r2SCAN molecular dynamics predicts that one impact of a neutral 15 eV He atom on bare W(100) slab (incident at 90° to the surface plane, undeflected path 0.70 and 1.64 Å from W atoms at the top and 1.5 Å below it, respectively, target temperature 0 K, depth increasing inward from the highest host atom) (remark: one trajectory, not a mean) has a distance from the projectile to the nearest atom at 13.9 fs of 1.65 Å, a distance from the projectile to the nearest atom at 16.6 fs of 2.02 Å, a distance from the projectile to the nearest atom at 24.4 fs of 1.99 Å, a distance from the projectile to the nearest atom at 32 fs of 2.61 Å, a distance from the projectile to the nearest atom at 39.5 fs of 2.91 Å and a distance from the projectile to the nearest atom at 46.9 fs of 3.84 Å.
ωB97M-V//r2SCAN+rVV10 gives the reaction [C5H7O2]* + Hf(MeCp)2Me(OMe) → Me* + [C5H7O2]Hf(MeCp)2(OMe)* (Hf(MeCp)2Me(OMe) = methoxo(methyl)bis(methylcyclopentadienyl)hafnium) at a full inhibitor layer of acetylacetone (enol) (bound by Hacac + OH* → C5H7O2* + H2O; 3.3 per nm²) on a-HfO2 (6.7 OH/nm²) (cell footprint 1.19 nm²) (remark: not checked against measurements; an unconfirmed saddle; one patch of a glass that a learned potential made) a transition-state energy referenced to the reactants at infinite separation of 1.19 eV and an E_TS − E_IS, with the adsorbed state as initial state (IS) of 2.05 eV.
RPBE//r2SCAN+rVV10 gives the etch step (*N)2(*NH)SiF + HF(g) + H2O(g) → (*N)2SiF2···*NH2 + H2O(g) (HF adding across the Si-N back bond (to *NH), with H2O as the proton's relay; biaxially strained by +4%) on NH2/NH-terminated β-Si3N4(0001) (6.0 NH2/nm², 6.0 NH/nm²) (computational cell spanning 1.62 nm² in the surface plane) (remark: r2SCAN+rVV10 missed its lab check on barriers; the saddle covers only part of the step) an E(TS) − E(adsorbed reactants) of 1.36 eV, a ΔE‡ measured from the separated reactants of 0.66 eV, a backward barrier from the surface-bound products of 0.28 eV and an overall energy barrier (largest increase from any state to a subsequent one, including desorption) of 1.36 eV.
DFT (r2SCAN) predicts that Cl incorporated on the O sublattice neighboring N incorporated on the O sublattice in alpha-aluminum oxide (in the q = +2 charge state) (remark: such values missed their lab check) has an initial-state ΔE_B(O 1s) w.r.t. perfect crystal (one atom at r = 3.2 Å from defect center, higher-valued of 2 site types at this r) of 0.77 eV, an initial-state O 1s core-level shift ΔE_B with respect to the perfect crystal for the atom at 3.3 Å from the defect centre of 1.03 eV, an initial-state chemical shift of the O 1s binding energy with respect to the defect-free host, averaged over 2 atoms located 3.6 Å from the center of the defect of 1.07 eV and an initial-state O 1s core-level shift ΔE_B with respect to the perfect crystal for the atom at 3.9 Å from the defect centre of 1.10 eV.
r2SCAN+rVV10//rev-vdW-DF2 gives side-chain bond scission in cyclo[C(C(CH3)2)CH(O)CHC(CH2)CHCH]* to form cyclo[C(C(CH2)(CH3))CH(O)CHC(CH2)CHCH]* and H* on Ru(0001) (remark: not checked against measurements) a ΔE of reaction with adsorbates at infinite separation of -0.89 eV.
optB88-vdW//r2SCAN+rVV10 gives the reaction C5H4N* + H2O → pyridine + OH* at a full inhibitor layer of pyridine (bound by pyridine → C5H4N* + ½ H2; 4.7 per nm²) on bare Cu(111) (1.48 nm² cell) (remark: r2SCAN+rVV10 missed its lab check on layers' densities and losses) a reaction energy with the products still adsorbed, referenced to the separated reactants of -0.54 eV, an overall reaction energy, separated reactants to separated products of 0.19 eV and a byproduct desorption energy, E_des of 0.74 eV.
ωB97X-D3(BJ) gives gaseous (CF3)2CO⁺ (doublet, cation of: hexafluoroacetone) a bond distance d(C–F) of 1.299 Å, a minimum C-C bond length of 1.716 Å, a C-C bond length (max.) of 1.721 Å and a bond distance d(C–O) of 1.152 Å.
harmonic transition-state theory on optB88-vdW//rev-vdW-DF2 predicts that the MoO(CH3)F3* + H* → MoOF3* + CH4* step on the (110) surface of Mo (remark: the same calculation in rev-vdW-DF2 missed its lab check on barriers; only an estimate, as no saddle converged) has a lg(k_f/s⁻¹) at 200 °C, site-normalised, unit coverages of 1.1, a lg(k_f/s⁻¹) at 300 °C, site-normalised, unit coverages of 3.5, a lg(k_f/s⁻¹) at 400 °C, site-normalised, unit coverages of 5.2 and a log10 of the reverse rate constant in s⁻¹ at 300 °C, per site at unit coverages of 0.5.
r2SCAN+rVV10 predicts that the reaction O-Co(C5H5)* + H2O + H2O → O-Co(OH)* + CpH + H2O (co-reactant's ligand exchange; following O-H* + CoCp2 → O-Co(C5H5)* + CpH; the grafted Co is bonded to one O and one OH of the surface) on SiO2(101) surface (α-cristobalite) bearing 4.9 OH/nm² as single silanols (cell cross-section 1.63 nm² parallel to the surface) (remark: the reference surface isn't in its lowest form; the reference surface relaxed to a lower form) has a q_Bader of the reacting Co atom at the TS of 1.09 e.
r2SCAN+rVV10 gives the reaction O-H* + Mo(MeCp)(CO)2(NO) → O-Mo(CO)2(NO)* + MeCpH (Mo(MeCp)(CO)2(NO) = dicarbonyl(methylcyclopentadienyl)(nitrosyl)molybdenum) on a-TiO2 (4.1 OH/nm²) (cell footprint 1.46 nm²) (remark: not checked against measurements; one patch of a glass that a learned potential made) a reaction energy with the products still adsorbed, referenced to the separated reactants of -0.51 eV, an overall reaction energy, separated reactants to separated products of 0.62 eV and a byproduct desorption energy, E_des of 1.13 eV.
optB88-vdW//rev-vdW-DF2 gives bond scission in adsorbed CCCC to give 2 C2* on the Al/Ir-terminated surface of IrAl(110) (remark: not checked against measurements) a ΔE of reaction with adsorbates at infinite separation of -0.74 eV.
optB88-vdW//rev-vdW-DF2 predicts that the Al(C2H5)2Cl* fragmentation step giving Al(C2H5)Cl* + C2H5* on a NiAl(110) slab with an Al/Ni mixed termination (remark: this method puts whole depositions too far uphill) has a ΔE of reaction with adsorbates at infinite separation of 0.09 eV.
DFT (r2SCAN) predicts that Ti substitution for Ni at the (011) TB in MnP-type NiSi (lowest-energy site, one solute atom per 0.66 nm²) has a distance from the Ti solute to the nearest Si atom of 2.47 Å, a distance from the Ti solute to the nearest Ni atom of 2.58 Å, a Ti solute charge from Bader analysis of 1.31 e and a titanium solute atomic volume from Voronoi analysis of 13.5 Å3.
r2SCAN molecular dynamics gives the Mg PKA in magnesium oxide (MgO) (Fm-3m) (6-fold coordinated by O, 184 atoms in the cell, 0 K, knock-on direction ≈3° from [110] and 43° from an outward bond vector, Mg atom 3.0 Å ahead and 0.1 Å off that line) (remark: this method missed its lab check in oxides; the damage is inferred, as a replacement chain ran right across the periodic cell; from the kinematics of one head-on collision with a free atom) an E_min of Xe ions to transfer E_d (any surviving defect) of 64.9 eV and a minimum incident electron energy to transfer the threshold displacement energy (any surviving defect) of 294 keV.
RPBE-D3//r2SCAN+rVV10 gives Si2H6/Si(100)-(2×1)-H (one H bonded to each dimer atom) (molecularly adsorbed at 0.85 per nm²) (remark: not checked against measurements) an adsorption energy E_ads (negative = exothermic) of -0.28 eV.
r2SCAN+rVV10 predicts that a surface Zn atom (bonded to 4 O; 1.2 Å below the adsorbate-free surface's top heavy atom; one of 3 alike) beside the adsorbed product of the step O-H* + GaMe3 → O-GaMe2* + CH4 on (0001) face of wurtzite-structure ZnO after hydroxylation, carrying 5.6 OH bridges per nm² (surface concentration Γ = 0.92 nm⁻²) (remark: the slab has an unscreened polarization field; the product may have lower forms) has a shortest Zn-O bond distance of 1.96 Å and a distance from Zn to its farthest bonded O neighbor of 2.06 Å.
optB88-vdW//rev-vdW-DF2 gives cyclo[CH2CH2CH2CH2CH2] adsorbed on Si-terminated Mo3Si(110) (remark: the same calculation in rev-vdW-DF2 missed its lab check) an E_ads (negative if bound) of -0.57 eV and a ΔE_f [CH4(g)/H2(g) reference] of 2.91 eV.
scalar-relativistic r2SCAN predicts that an isolated neutral Cr–Pd atom pair (lowest electronic state found, interaction energy divided by the bare nuclear Coulomb repulsion) (remark: not checked against measurements) has an interatomic screening function at 0.25 Å separation of 0.177, an interatomic screening function at 0.3 Å separation of 0.137, an interatomic screening function at 0.35 Å separation of 0.107, an interatomic screening function at 0.4 Å separation of 0.0856, an interatomic screening function at 0.45 Å separation of 0.0691 and an interatomic screening function at 0.5 Å separation of 0.0565.
ωB97X-D3(BJ) gives gaseous ZrCpH⁺ (doublet, cation of: (cyclopentadienyl)hydridozirconium) a zero-point vibrational energy of 2.469 eV.
DFT (r2SCAN) gives an In atom (bonded to 4 O; 3.84 Å from the defect) at an O vacancy holding two H (charge 0; as two H on metals; the missing O was bonded to 2 Ga and 1 Zn; nearest metals Ga at 1.9 Å, Zn at 2.1 Å, Ga at 2.2 Å, In at 3.4 Å and Ga at 3.7 Å) in low-density amorphous structure of InGaZnO4 at 5.24 grams per cubic centimetre (remark: not checked against measurements; a learned potential made the glass; with the core hole its sign may differ) an initial-state contribution to the In 1s binding energy shift from the average over In atoms in the defect-free film of 0.34 eV and an In 1s BE shift (initial state only, same atom, defective minus pristine) of 0.03 eV.
HSE06 on r2SCAN geometries gives a Zn atom (bonded to 4 O; 2.78 Å from the defect) (the higher in coupling of 2 such) at an O vacancy holding two H (charge 0; as two H on metals; the missing O was bonded to 1 In and 3 Zn; nearest metals Zn at 1.9 Å, Zn at 2.1 Å, In at 2.1 Å, Zn at 2.8 Å and Zn at 3.3 Å) in non-crystalline In–Ga–Zn oxide with [In]:[Ga]:[Zn] = 3:1:1 (remark: such values missed their lab check; a learned potential made the glass) a QCC C_Q for Zn-67 of 27.2 MHz.
r2SCAN+rVV10 with PBEsol's Born charges and ε∞ gives rutile TiO2 with 3 Ge for Ti in 8 formula units (one quasi-random cell, stress-free, space group C2/m, the ideal rutile cell's axes a ≤ b, single domain at 0 K and fixed strain) (remark: this method missed its lab check; undoped rutile TiO2 comes out much too soft) a b-axis relative permittivity between −1 and +1 MV/cm of 56.2, an induced polarisation along the b axis at 1 MV/cm of 4.89 μC/cm² and an energy storage density at 1 MV/cm along b of 2.42 J/cm³.
DFT (PBEsol) predicts that a (001) rs-SrO/rs-BaO SL (3/1 cation monolayers per period, no external stress, P4/mmm phase, a ≤ b in pseudocubic notation) (remark: not checked against measurements) has a unit-cell dimension a of 5.233 Å, a lattice parameter b of 5.233 Å, a c of 5.227 Å and a cell volume divided by the number of formula units of 35.79 Å3.
r2SCAN+rVV10 with HSE06 band edges predicts that an interstitial Pd atom in 2H-tungsten diselenide (μ_i = μ_i(pure element) for every species) (remark: a lower state may be missing; not checked against measurements) has a defect formation energy with E_F halfway between the VBM and CBM of 1.61 eV and a most stable charge state with the Fermi level at midgap of 0.00 e.
PBEsol on HSE06 geometries gives the model's only O atom bonded to two Al and two In in the amorphous Al2O3 in a stack of amorphous Al2O3 on amorphous InGaZnO4 (remark: atoms' shifts narrowly missed their lab check; one small model of the interface; the band offset between the layers probably has the wrong sign) an initial-state O 1s chemical shift referenced to the mean peak position inside the amorphous InGaZnO4 layer of -0.11 eV.
DFT (r2SCAN) gives ZnO (wurtzite), Mg content 66.7% of cation sites (zero pressure, one Mg32Zn16O48 SQS, single-domain state) (remark: the same calculation in r2SCAN+rVV10 missed its lab check) a piezoelectric coefficient d33 of 19.3 pm/V, a piezoelectric coefficient d31 of -8.2 pm/V, a piezoelectric coefficient d15 of -8.2 pm/V and a thin-film piezoelectric coefficient d33,f along c, substrate-clamped of 9.50 pm/V.
r2SCAN-D4/SMD//B3LYP-D4 predicts that the aqueous cleavage of the Si-O bond of Si(OSiH3)F2-OSiH3 (a cluster model of SiO2) by H2SO4 (3 further explicit waters, etchant at 1 mol/L, its parts already together, associative path) (remark: this method missed its lab check; the change with temperature is unreliable) has a log10 k (Eyring, per bond, k in s⁻¹, 80 °C, 1 M preassociated etchant) of 0.9 and a log10 k (Eyring, per bond, k in s⁻¹, 160 °C, 1 M preassociated etchant) of 1.2.
ωB97M(2)//PBE0-D3(BJ) gives the gas-phase reaction TaCl5(NHMe2) → TaCl5 + HNMe2 (remark: not checked against measurements) a bond dissociation energy at 298 K (as an enthalpy) of 134.5 kJ/mol.
hybrid DFT (HSE06) gives an interstitial As atom in 4H-silicon carbide (in the lowest-energy configuration along its migration path) (remark: not checked against measurements) a relaxation volume ΔV_rel of the +3 charge state, Fermi energy at the valence band edge of 26.2 Å3 and a charge-state +3 relaxation volume, Fermi level pinned to the conduction band edge of 27.3 Å3.
PBEsol + transition-state theory with r2SCAN vibrations gives Al8 Mo3 (C2/m) (Mo excess of 0.2 at.%, monoclinic cell setting with β = 101°) (remark: the same calculation in r2SCAN missed its lab check on diffusion in compounds; a lower path may exist) a local Arrhenius slope at 300 °C, as an activation energy, of the net-transport (not tracer) diffusivity of Al in the a direction of 2.68 eV, a log10 of the mass-transport (non-tracer) diffusion coefficient of Al along the a axis in cm²/s at 100 °C of -37.9, a log10 of the mass-transport (non-tracer) diffusion coefficient of Al along the a axis in cm²/s at 300 °C of -25.2 and a log10 of the mass-transport (non-tracer) diffusion coefficient of Al along the a axis in cm²/s at 400 °C of -21.7.
r2SCAN+rVV10 gives the reaction Si-CH3 + HCl → Si-Cl + CH4 of one molecule with one Si-CH3 bond in OSG (SiCOH) with two methyl groups per three Si atoms (modeled as Si27C18O45H54) (at one 1.85 Å bond picked for a low product, with the attacked Si bonded to 3 O and 1 C, and the leaving C to 3 H and 1 Si at angles of 111°, 111° and 111° to the bond, in the product) (remark: the glass is a bond-switching model) a distance from the molecule-derived Cl to the attacked Si site of 2.05 Å.
HSE06 (partly with r2SCAN force constants) + T-matrix and Boltzmann transport gives Cd incorporated on the Al sublattice in wurtzite aluminum nitride (P6_3mc) (q = -1, defect density 1×10²⁰ cm⁻³, without phonon-carrier scattering, orientational average) (remark: the same calculation in r2SCAN missed its lab check on dopants that give free carriers; the defect's scattering is probably a little low; from a small supercell, whose images affect the defect strongly) a lattice thermal conductivity reduction at 300 K of 61 % and a defect contribution to the thermal resistivity at 300 K of 4.7 m K/kW.